Calculations on the aqueous cleavage of the Si-H bond of Si(GeH3)(OH)2-H (a cluster model of SiGe) by F⁻ (3 further explicit waters, etchant at 1 mol/L, associative path) with LC-ωPBE-D3(BJ)/SMD//B3LYP-D4 (remark: this method missed its lab check) yield a ΔG of the reactant complex vs. separated reactants (25 °C) of 22.1 kJ/mol, a G(TS1) − G(separated reactants) for Si–F formation at 25 °C of 45.5 kJ/mol, a Gibbs free energy of the first intermediate (adduct) relative to the separated reactants at 25 °C of 36.1 kJ/mol, a relative free energy of TS2 at 25 °C (Si-H cleavage, separated reactants taken as zero) of 79.5 kJ/mol, a free energy of intermediate 2, with the bond cleaved and a new group on the centre, relative to the isolated reactants at 25 °C of 65.1 kJ/mol and a Gibbs free energy change at 25 °C from the isolated reactants to the third transition state (transfer of hydrogen) of 80.5 kJ/mol. With LC-ωPBE-D3(BJ)/SMD//B3LYP-D4, we obtain for the cleavage of the Ge–Ge bond in the Ge cluster model GeF3-GeH3 by aqueous HF2⁻ (3 further explicit waters, etchant at 1 mol/L, associative path) (remark: this method missed its lab check) a ΔG of the reactant complex vs. separated reactants (25 °C) of 32.6 kJ/mol, a Gibbs free energy of the first intermediate (adduct) relative to the separated reactants at 25 °C of 5.0 kJ/mol, a ΔG(separated reactants → TS2) for Ge–F bond formation with transfer of H at 25 °C of 20.7 kJ/mol, a second-intermediate free energy referenced to the free reactants (adduct, 25 °C) of 19.4 kJ/mol, a Gibbs energy of the third transition state relative to the separated reactants (Ge-Ge breaks, 25 °C) of 146.8 kJ/mol and a G_rel of intermediate 3 (bond cleaved, new substituent on the central atom, 25 °C, zero at isolated reactants) of 129.3 kJ/mol.